DFT results

PBEsol gives the band of the Si-O stretch of OH bonded to Si (the higher in wavenumber of 2 such; one mode per cell) at the reacting site before the step Al-O-H* + Hf(NMe2)4 → Al-O-Hf(NMe2)3* + HNMe2 (earlier: AlMe3 monomer binds at O-H and loses Me as CH4, then H2O replaces the grafted group's Me with OH, releasing CH4 (twice)) on α-cristobalite SiO2(101) with 4.9 single silanols per nm² (1.6 nm² cell) (remark: not checked against measurements; rough, from few k-points) an in-plane IR intensity per cell (x + y) of 190 km/mol.